{"compound": "B1 NaBr", "system": "at 4 GPa", "method": "GW (G0W0 from PBE)", "calculated minimum direct energy gap [eV]": 7.050, "observed": "NaBr (rock-salt, Fm-3m) at ambient pressure: band gap = 7.5 eV (approximate)"}
{"compound": "zinc-blende BP", "system": "-3% isotropic strain within the (111) plane", "method": "PBEsol+D3(BJ)", "harmonic average of the effective mass of holes over crystal directions [m₀]": 0.282, "strain energy Es [meV/atom]": 32.14, "average in-plane stress (tensile positive) [GPa]": -15.91}
{"compound": "C1 Ge2 Si1", "space_group": "P-4m2", "method": "DFT-LDA", "V/N [Å³ per atom]": 16.0}
{"compound": "Mo1 Si1 W1", "space_group": "F-43m", "method": "PET-OMat-S (machine-learned potential)", "elastic stiffness constant C11 [GPa]": 161.5, "elastic stiffness constant C12 [GPa]": 171.6, "elastic stiffness constant C44 [GPa]": 27.37}
{"compound": "zinc-blende SiGe", "space_group": "F-43m", "method": "GFN1-xTB (tight binding)", "V/N [Å³ per atom]": 23.1}
{"compound": "rutile SnO2", "space_group": "P42/mnm", "system": "at 4 GPa", "method": "DFT (PBEsol)", "average electron effective mass [m₀]": 0.19, "observed": "SnO2 (P42/mnm) at ambient pressure: electron mass = 0.3 m_e (density-of-states)"}
{"compound": "epsilon-Ti2N", "space_group": "P42/mnm", "system": "uniaxial strain ε = +2.4% along [110]", "method": "DFT (PBEsol)", "average transverse strain [%]": -0.440}
{"compound": "trigonal Y2O2S", "method": "DFT (PBEsol)", "G_VRH [GPa]": 69.80, "Young's modulus E in the Hill approximation [GPa]": 177.1, "elastic stiffness constant C11 [GPa]": 215.2, "elastic stiffness constant C12 [GPa]": 95.18, "elastic stiffness constant C13 [GPa]": 80.04}
{"compound": "C1 N2 V1 Zr2", "space_group": "I4mm", "system": "at the lattice parameters of HfZr2CN2", "method": "DFT (PBEsol)", "average distance from each atom to its closest neighbor [angstrom]": 2.198, "⟨d⟩ from the V site to its 6 NNs [angstrom]": 2.260}
{"compound": "Ta3TiC4", "space_group": "Pm-3m", "method": "DFT (PBEsol)", "lattice parameter a [angstrom]": 4.409, "volumetric mass density [g/cm³]": 12.38, "average distance from each atom to its closest neighbor [angstrom]": 2.204}
{"compound": "Al3 Ga1 Sb4", "space_group": "I-42m", "method": "HSE06@PBE", "calculated energy band gap [eV]": 1.38}
{"compound": "In4 P1 Sb3", "space_group": "P-43m", "method": "DFT (PBE)", "calculated energy band gap [eV]": 0.00}
{"compound": "Al3 Ga1 P4", "space_group": "P-43m", "method": "DFT-LDA", "remark": "doubtful: it includes the strain energy of another functional's geometry", "GaP–AlP mixing energy (F-43m endmembers as reference) [meV/atom]": 2.864}
{"compound": "In1 N2 Sc1", "space_group": "R-3m", "method": "DFT (PBEsol)", "static k value": 42.9}
{"compound": "CaC2-type LaC2", "system": "at 12 GPa", "method": "PET-OMat-S (machine-learned potential)", "lowest zone-center optical phonon frequency (negative if imaginary) [1/cm]": 319.5}
{"compound": "L12 Pd3Sn", "method": "DFT (PBEsol)", "remark": "without LO-TO splitting", "highest phonon wavenumber at q = 0 (without LO–TO splitting) [1/cm]": 207}